Simulation summary

crystal, symmetry, functional, remark, result
C₇H₆IN₃O₄S₂, P1, r2SCAN+D3(BJ), doubtful, CBM effective mass 4.46 m_e
LaPt₃Ge, P4mm, r²SCAN, -, density of states N(E) averaged over approximately EF ± 0.2 eV 0.551 states/eV per atom; Voigt–Reuss–Hill shear modulus 55.17 GPa; Young's modulus (Voigt–Reuss–Hill average) 146.2 GPa; elastic stiffness constant C11 206.1 GPa; elastic stiffness constant C12 93.11 GPa; elastic stiffness constant C13 109.8 GPa
La₂HfO₂, I4/mmm, HISS+SOC, -, average volume per atom 26.2 Å³/atom
UNI, P4/nmm, PBEsol+U+D3(BJ), doubtful: it relaxed to a cell whose proportions differ from the given one's by over 8%, net magnetization 0.67 μ_B/atom